Calculated properties

At the RPBE//r2SCAN+rVV10 level, the reaction HfCl4 → HfCl3* + Cl* (dissociative adsorption) on TiN(100) surface, no adsorbates or surface termination groups (1.16 nm² slab cell) (remark: not checked against measurements; its electronic state is in doubt) shows an adsorption energy before reaction (negative if bound) of -1.36 eV and a reaction energy (from the separated reactants to the product) of -0.08 eV.

According to scalar-relativistic MP2, an isolated pair of neutral Zn atoms (lowest electronic state found, relative to the separate atoms) (remark: not checked against measurements) has an interaction energy (1.4 Å apart) of 16.90 eV, an interaction energy (1.5 Å apart) of 11.21 eV, an interaction energy (1.6 Å apart) of 7.507 eV, an interaction energy (1.8 Å apart) of 3.426 eV, an interaction energy (2 Å apart) of 1.582 eV and an interaction energy (2.2 Å apart) of 0.728 eV.

At the r2SCAN+rVV10 level, the reaction O-H* + HfCp2Me2 → O-Hf(C5H5)Me2* + CpH (HfCp2Me2 = bis(cyclopentadienyl)dimethylhafnium) on amorphous Ta₂O₅ with 4.7 OH/nm² (lateral cell area: 1.27 nm²) (remark: not checked against measurements; one patch of a glass that a learned potential made; the slab has a lower form) shows a reaction energy (from the separated reactants to the adsorbed products) of -1.31 eV, a reaction energy (from the separated reactants to the separated products) of -0.52 eV, a reaction energy (from the separated reactants to the separated products, with the surface annealed) of -0.64 eV and a desorption energy of the gaseous product of 0.79 eV.

According to B2GP-PLYP-D3(BJ)//ωB97X-D3(BJ), the gas-phase dissociative electron attachment e⁻ + MoF3Cl2 → MoF3Cl⁻ + Cl (remark: not checked against measurements) has a thermochemical threshold energy at 0 K of 0.08 eV.

At the hybrid DFT (HSE06) level, an Au interstitial (Auᵢ) in α-Al₂O₃ (space group R3̄c) (remark: this charge state isn't settled) shows a distance from the Au atom to its nearest neighbour, O (charge -3) of 2.22 Å and a distance from the Au atom to its nearest neighbour, Al (charge -5) of 2.24 Å.

At the r2SCAN+rVV10 level, the reaction SiH3CH3(g) → SiH3* + CH3* (dissociative adsorption) at neighbouring atoms of two dimers in one row (bare Si and bare Si) on otherwise hydrogen-terminated Si(001) 2x1 surface (2.36 nm² slab cell) shows a Si-Si distance at the transition state (a bond that the reaction forms) of 3.19 Å, a C-Si distance at the transition state (a bond that the reaction forms) of 1.99 Å, a Si-C distance at the transition state (a bond that the reaction breaks) of 2.21 Å and a lower bound on the transition state's imaginary frequency of 332 cm-1.

According to r2SCAN ΔSCF, Ge incorporated on the Al sublattice adjacent to a vacancy on the N sublattice (GeAl–VN) in wurtzite AlN (space group P6₃mc) (charge 0, atom: Ge with 3 N at 1.97 Å, part of the defect) (remark: such values missed their lab check) has a core-level Ge 2p binding-energy shift (relative to Ge on Al's site at charge +1) of -2.05 eV, an initial-state part of the Ge 2p shift (relative to Ge on Al's site at charge +1) of -1.70 eV and a final-state (screening) part of the Ge 2p shift (relative to Ge on Al's site at charge +1) of -0.35 eV.

At the hybrid DFT (HSE06) level, oxygen vacancy near the interface of silicon (001) with HfO₂ (defect 5.3 Å deep in amorphous HfO₂ from its interface (no. 1) with the top surface of (001)-oriented Si, at a site bound to 3 Hf) (remark: one site in one model; one charge is only metastable; the defect moves or rebonds away from this site; not converged with the cell's size; a lower structure may be missing; this method missed its lab check) shows a transition level above valence band of Si (+2/+1) of 2.45 eV, a transition level below conduction band of Si (+2/+1) of -1.32 eV, a transition level above valence band of amorphous HfO2 (+2/+1) of 4.80 eV and a transition level below conduction band of amorphous HfO2 (+2/+1) of 0.75 eV.

According to hybrid DFT (HSE06), polar orthorhombic (Pca2_1) ZrO₂, Ge on 3.12% of cation sites, uncompensated O vacancies on 1.56% of O sites (fully relaxed, one Zr₃₁GeO₆₃ special quasirandom structure (SQS), single-domain, x_1 along the long axis and x_3 along P, with P referenced to fluorite) (remark: not checked against measurements) has an elastic constant C44 of 85 GPa, an elastic constant C55 of 76 GPa and an elastic constant C66 of 110 GPa.

At the RPBE-D3//r2SCAN+rVV10 level, CF₃COOH adsorbed on an amorphous SiO₂ surface carrying 4.1 F per nm² (intact molecule, surface coverage 0.69 nm^-2) (remark: not checked against measurements; one small patch, and a learned potential made the glass; the surface is metastable, as it has a lower form) shows an adsorption energy (negative if bound) of -0.40 eV.

At the harmonic transition-state theory on rev-vdW-DF2 level, the conversion of surface-bound SiIOC(CH₃)(CHC(CH₃)(O)) to surface-bound SiOC(CH₃)(CHC(CH₃)(O)) plus one I adatom on the silicon-terminated (011) face of MnP-type RhSi (b the shortest axis, c the longest) (remark: this method missed its lab check on barriers) shows a log10 of the forward rate constant in s⁻¹ (200 °C) of 4.1, a log10 of the forward rate constant in s⁻¹ (300 °C) of 5.6, a log10 of the forward rate constant in s⁻¹ (400 °C) of 6.6 and a log10 of the backward rate constant in s⁻¹ (300 °C, per site at unit coverages) of 9.4.

According to r2SCAN-D4/SMD//B3LYP-D4 with 12 explicit outer waters, the reaction of [WO₂(OH)₂(H₂O)₂] with C₂H₆O₂ in water to give [WO₂(C₂H₅O₂)(OH)(H₂O)] and 2 H₂O (ligand, in any protonation state: ethylene glycol) (remark: not checked against measurements, and ωB97M-V/SMD's mean absolute error on binding constants is 1.8 log units) has a log10 of the equilibrium constant at 25 °C of 5.5.

According to r2SCAN with semicore states, an O atom (bonded to 2 Ga and 1 Zn at 1.85 to 1.96 Å) in InGaZnO₄ in a low-density amorphous state at 5.53 g/cm³ (quenched structure 4, no defects) (remark: such values missed their lab check; a learned potential made the glass) has a quadrupole coupling C_Q of ¹⁷O of 5.21 MHz.

According to HSE06 (partly with r2SCAN force constants) + T-matrix and Boltzmann transport, Ge incorporated on the Ga sublattice (GeGa) in monoclinic Ga₂O₃ (1 × 10²⁰ defects per cm³ on tetrahedral gallium sites, each of charge +1, excluding scattering by free electrons and holes) (remark: the same calculation in r2SCAN missed its lab check on dopants that give free carriers; the defect's scattering is probably a little low) has a mean phonon-defect scattering rate from the force-constant change alone (1.5 THz) of 0.27 ns⁻¹, a mean phonon-defect scattering rate from the force-constant change alone (2 THz) of 1.8 ns⁻¹, a mean phonon-defect scattering rate from the force-constant change alone (3 THz) of 6.7 ns⁻¹, a mean phonon-defect scattering rate from the force-constant change alone (4 THz) of 23 ns⁻¹ and a mean phonon-defect scattering rate from the force-constant change alone (6 THz) of 18 ns⁻¹.

At the harmonic transition-state theory on rev-vdW-DF2 level, the dissociation of adsorbed Ta(NH₂)Cl₄ to adsorbed TaCl₄ and NH₂ on N-terminated ε-TaN(101̄1) (remark: this method missed its lab check on barriers; a bond is so stretched that an adsorbate may be little more than its pieces) shows a log10 of the forward rate constant in s⁻¹ (200 °C) of 10.4, a log10 of the forward rate constant in s⁻¹ (300 °C) of 10.9 and a log10 of the forward rate constant in s⁻¹ (400 °C) of 11.2.

At the PBEsol on r2SCAN geometries level, slip by 1/3[112̄0] on the (0001) plane in Ti₂AlN (space group P6₃/mmc) (slip between atomic layers separated by 2.24 Å) (remark: not checked against measurements) shows a unstable stacking fault energy (also relaxed sideways) of 899 mJ/m².

According to DFT (LDA), Mg+Si co-substituted rocksalt AlN (cation-site fractions: 25% Mg, 25% Si) (fully relaxed Al₂₄Mg₁₂Si₁₂N₄₈ supercell, one special quasi-random structure) (remark: not checked against measurements) has a lattice constant a of 4.031 Å.

At the r2SCAN+rVV10 level, the 180° domain wall on (11-20) in wurtzite Al0.958La0.042N (the armchair inversion boundary, one random arrangement of 240 sites) shows a mean bond length of Al (inside a domain) of 1.898 Å, a mean bond length of La (inside a domain) of 2.297 Å, a mean bond length of Al (at the wall) of 1.891 Å and a mean bond length of La (at the wall) of 2.356 Å.

At the a collision-limit estimate on ωB97M(2)//PBE0-D3(BJ) level, the gas-phase reaction ScCl3(AsH3) → ScCl3 + AsH3 (remark: not checked against measurements) shows a log10 of an upper bound on the high-pressure rate constant in s⁻¹ (200 °C) of 8.1, a log10 of an upper bound on the high-pressure rate constant in s⁻¹ (300 °C) of 9.6 and a log10 of an upper bound on the high-pressure rate constant in s⁻¹ (400 °C) of 10.7.

According to rev-vdW-DF2, the dissociation of adsorbed AlClF₂ into adsorbed AlF₂ and Cl on the Al/Ir-terminated IrAl(110) surface (remark: this method missed its lab check; an earlier saddle may be higher) has an activation barrier from the adsorbed reactant of 0.37 eV and an energy of the transition state relative to the gas-phase reactant of -1.83 eV.

According to DFT (r2SCAN), Al_Rh at the (111) CTB in Rh (space group Fm3̄m) (remark: this method missed its lab check) has a change in the fault energy per 1% of sites (estimated for a dilute random solution) of -5.8 mJ/m².

At the a collision-limit estimate on r2SCAN-D4//PBE0-D3(BJ) level, the gas-phase reaction InHMe2 → InMe2 + H (remark: not checked against measurements) shows a log10 of an upper bound on the high-pressure rate constant in s⁻¹ (200 °C) of -14.8, a log10 of an upper bound on the high-pressure rate constant in s⁻¹ (300 °C) of -9.3 and a log10 of an upper bound on the high-pressure rate constant in s⁻¹ (400 °C) of -5.4.

At the r2SCAN+rVV10 level, layered hexagonal (held flat) GaN with B on 8.33% of the cation sites (clamped to the wurtzite phase's (0001) plane at +3% biaxial strain, one quasi-random Ga44B4N48 cell) shows a mean Bader charge of Ga of 1.69 e, a mean Bader charge of B of 2.26 e and a mean Bader charge of N of -1.74 e.

According to rev-vdW-DF2, O3 adsorbed on Ru(0001), with a full layer of H in fcc hollows (coverage 0.99 per nm², reacted: split into O2H2 (with H2 from the surface, on Ru) and O (on Ru), 1 O-O bond opened) (remark: not checked against measurements; other products may be lower) has a reactive adsorption energy from the gas (negative if exothermic) of -4.66 eV.